Calculated properties

Calculations on a surface Hf atom (bonded to 5 O, and to F of the adsorbate; 1.2 Å below the adsorbate-free surface's top heavy atom) beside reacted ClF3 (split into ClF (on O) and 2 × F (on Hf)) on bare m-HfO2(-111) surface (coverage = 0.76/nm2) with r2SCAN+rVV10 (remark: other products may be lower) yield a shortest bond length Hf-O of 1.96 Å, a longest bond length Hf-O of 2.25 Å and a bond length Hf-F (to the adsorbate) of 2.14 Å.